DFT results

aqueous [Nb(O2)2(OH)(H2O)3] (dodecahedral, singlet, ligand bound by 4 O; ligand, in any protonation state: peroxide) was studied in B3LYP-D4/C-PCM with 12 explicit outer waters, where its mean Nb–O_ligand bond distance equals 1.995 Å, its average niobium–hydroxide bond distance equals 2.007 Å, its mean Nb–O(water) bond distance equals 2.218 Å, its number of hydrogen bonds donated to outer-sphere water molecules equals 7 and its number of H-bonds accepted from outer-shell waters equals 4.